We ran r2SCAN on an O atom (bonded to 2 Ga and 2 Zn; 3.83 Å from the defect) at an O vacancy holding one H (charge +1; as H on metal; the missing O was bonded to 3 Ga; nearest metals Ga at 1.6 Å, Ga at 1.9 Å, Ga at 3.0 Å, Ga at 3.2 Å and Ga at 3.6 Å) in amorphous gallium-zinc oxide (5:1 Ga:Zn) (remark: not checked against measurements; a learned potential made the glass; includes a lasting rearrangement of the glass; without the cell's charged background, about 0.2 eV higher per unit of positive charge; with the core hole its sign may differ) and found that its initial-state chemical shift of the O 1s binding energy from its mean in the defect-free film is -0.52 eV and its defect-induced initial-state shift in the O 1s binding energy of the same atom is -0.06 eV.